First-principles data

SrGaP (space group P4/nmm) was studied in hybrid DFT (HSE06) (remark: without LO-TO splitting), where its highest zone-center phonon equals 396 cm⁻¹.

Within DFT (PBEsol), AgSbS (space group C2/m) (at 1.5 GPa) (remark: without LO-TO splitting) is found to have a highest zone-center phonon of 262 cm⁻¹.

rock-salt YN (space group Fm-3m) (+3% uniaxial strain along [001]) was studied in DFT (r2SCAN) (remark: without LO-TO splitting), where its highest zone-center phonon equals 230 cm⁻¹.

tetragonal Ba3CdN2O (space group P4/mmm) was studied in DFT (r2SCAN) (remark: without LO-TO splitting), where its highest zone-center phonon equals 560 cm⁻¹.

orthorhombic TaRh2B4 (space group Immm) (-1.5% uniaxial deformation along [001]) was studied in SevenNet-0 (machine-learned potential) (remark: doubtful: it relaxed to a cell whose proportions differ from the given one's by over 8%; without LO-TO splitting), where its highest zone-center phonon equals 659 cm⁻¹.

Within DFT (r2SCAN), trigonal Ca3Mg2Cu2As4 (space group P-3m1) (remark: without LO-TO splitting) is found to have a highest zone-center phonon of 306 cm⁻¹.

Within DFT (r2SCAN), cubic Au3Cu (space group Pm-3m) (-2% (110) biaxial strain) (remark: without LO-TO splitting) is found to have a highest zone-center phonon of 170 cm⁻¹.

orthorhombic ordered AlAs0.75Sb0.25 (space group Pmm2) (at 4.5 GPa) was studied in DFT (r2SCAN) (remark: without LO-TO splitting), where its highest zone-center phonon equals 401 cm⁻¹.

monoclinic ordered In0.2Ga0.6Al0.2As0.4Sb0.6 (space group Cm) was studied in hybrid DFT (HSE06) (remark: without LO-TO splitting), where its highest zone-center phonon equals 331 cm⁻¹.

orthorhombic CaLaMg4 (space group Imm2) (keeping the CaLaIn4 lattice) was studied in PET-OMat-S (machine-learned potential) (remark: without LO-TO splitting), where its highest zone-center phonon equals 258 cm⁻¹.

Within DFT (PBEsol), tetragonal ordered In0.4Al0.6P0.2As0.8 (space group I-4m2) (at 6 GPa) (remark: without LO-TO splitting) is found to have a highest zone-center phonon of 434 cm⁻¹.

pyrite-type SnO2 (space group Pa-3) (+1.5% shear strain between [110] and [001]) was studied in hybrid DFT (HSE06) (remark: without LO-TO splitting), where its highest zone-center phonon equals 671 cm⁻¹. Experimentally, unstrained SnO2 (rutile, P42/mnm) has a highest zone-centre phonon of 776 cm⁻¹ (B2g Raman).

NaGaAs (space group C2/m) (-3% biaxial strain in the (001) plane) was studied in PET-OMat-S (machine-learned potential) (remark: without LO-TO splitting), where its highest zone-center phonon equals 255 cm⁻¹.

tetragonal FrGaO2 (space group I-42d) (-3.6% (001) biaxial strain) was studied in DFT (r2SCAN) (remark: without LO-TO splitting), where its highest zone-center phonon equals 849 cm⁻¹.

Within rVV10, monoclinic ordered Sn0.5Ge0.5S (space group Pm) (remark: without LO-TO splitting) is found to have a highest zone-center phonon of 258 cm⁻¹.

Within DFT (r2SCAN), CaVO2 (space group R-3m) (remark: not the ground state; without LO-TO splitting) is found to have a highest zone-center phonon of 471 cm⁻¹.

Within DFT (PBEsol), CdAl2Se4 (space group Cccm) (remark: without LO-TO splitting) is found to have a highest zone-center phonon of 412 cm⁻¹.

Within PET-OMat-S (machine-learned potential), hexagonal MoRhNi (space group P63/mmc) (keeping the TaRhNi lattice) (remark: without LO-TO splitting) is found to have a highest zone-center phonon of 219 cm⁻¹.

tetragonal K2MgPbTe4 (space group I-42m) was studied in hybrid DFT (HSE06) (remark: without LO-TO splitting), where its highest zone-center phonon equals 242 cm⁻¹.

monoclinic Sn5GeSe6 (space group C2/m) was studied in DFT (PBEsol) (remark: without LO-TO splitting), where its highest zone-center phonon equals 145 cm⁻¹.

Lu2InS (space group R-3m) was studied in DFT (PBEsol) (remark: without LO-TO splitting), where its highest zone-center phonon equals 317 cm⁻¹.

Within DFT (PBEsol), ZrRhPdAg (space group Pmmm) (remark: without LO-TO splitting) is found to have a highest zone-center phonon of 214 cm⁻¹.

Within DFT (PBEsol), trigonal Ag2InScO4 (space group P-3m1) (remark: without LO-TO splitting) is found to have a highest zone-center phonon of 659 cm⁻¹.

cubic Ba2IrNiO6 (space group Fm-3m) (+3% (001) biaxial strain) was studied in DFT (r2SCAN) (remark: without LO-TO splitting), where its highest zone-center phonon equals 706 cm⁻¹.